When ordered ZnSe0.75S0.25 (P-43m) is calculated with PET-MAD-S 1.6 (machine-learned potential), the mixing energy relative to ZnS and ZnSe in the F-43m structure is 7.934 meV per atom.

When ordered ZnSe0.5S0.5 (P-4m2) is calculated with rSCAN (remark: doubtful: it includes the strain energy of another functional's geometry), the mixing energy relative to ZnS and ZnSe in the F-43m structure is 10.33 meV per atom.

We ran r2SCAN on ordered ZnSe0.25S0.75 (P-43m) and found that its mixing energy relative to ZnS and ZnSe in the F-43m structure is 8.319 meV per atom.